DFT (r2SCAN) gives La12Co6Te (Im-3) an E$_{f}$ of -0.17 eV atom⁻¹.

r2SCAN+rVV10 gives Ba2InNbO6 (Fm-3m) an E$_{f}$ of -2.98 eV atom⁻¹.

DFT (r2SCAN) predicts that CuPd$_{4}$Fe$_{3}$ (No. 123) has an E$_{f}$ of -0.13 eV atom⁻¹.

DFT (r2SCAN) predicts that Cs2S2 (Immm) has an E$_{f}$ of -1.13 eV atom⁻¹.

DFT (r2SCAN) predicts that CoFeMn$_{6}$ (No. 123) has an E$_{f}$ of -0.03 eV atom⁻¹.

DFT (r2SCAN) predicts that TaCuO$_{3}$ (No. 12) has an E$_{f}$ of -2.28 eV atom⁻¹.

DFT (r2SCAN) predicts that NbInS$_{2}$ (No. 187) has an E$_{f}$ of -1.05 eV atom⁻¹.

DFT (r2SCAN) gives V3WMo (C2/m) an E$_{f}$ of -0.09 eV atom⁻¹.

DFT (r2SCAN) predicts that Sn$_{7}$Ir$_{3}$ (No. 229) has an E$_{f}$ of -0.25 eV atom⁻¹.

r2SCAN+rVV10 gives In$_{2}$AgAsSe$_{2}$ (No. 119) an E$_{f}$ of -0.44 eV atom⁻¹.

DFT (r2SCAN) predicts that silver lead pyrophosphate (No. 2) has an E$_{f}$ of -1.75 eV atom⁻¹.

r2SCAN+U gives VCaSiO$_{5}$ (No. 14) an E$_{f}$ of -3.06 eV atom⁻¹.

hybrid DFT (HSE06) gives ZrNa$_{2}$TeO$_{6}$ (No. 148) an E$_{f}$ of -2.10 eV atom⁻¹.

DFT (r2SCAN) gives Zr$_{5}$Ge$_{4}$ (No. 62) an E$_{f}$ of -0.92 eV atom⁻¹.

DFT (r2SCAN) predicts that SnTiCa$_{2}$Ge$_{2}$O$_{10}$ (No. 2) has an E$_{f}$ of -2.58 eV atom⁻¹.

r2SCAN+U+rVV10 predicts that Cu(IO3)2 (P21/m) has an E$_{f}$ of -0.50 eV atom⁻¹. Experimentally, Cu(IO3)2 (phase not stated) has a formation enthalpy of -0.4485 eV/atom (298 K).